Computed values

| Compound | System | Theory | Remark | net Mo growth per cycle at 100 °C [atoms/nm²] | net Mo growth per cycle at 200 °C [atoms/nm²] |
|---|---|---|---|---|---|
| thermal ALD of Mo on Mo(111) from MoCl4, then CH3OH | doses: 10 Pa for 2 s then 100 Pa for 10 s, with 5 s purges | a mean-field microkinetic model on rev-vdW-DF2 (worse than guessing on published processes) | this model missed its lab check; saturation is unsure, as dense layers rebuild the surface; no growth of Mo, with solid MoCl2 favoured; that may be false, as this functional puts deposition too far uphill | 0.00 | 0.00 |